DFT results

formula; symmetry; system; method; specific surface energy [J/m²]
GeSiO4; P21/c; (001) surface, 4.7 Å film; rigid-ion Morse (force field); 1.7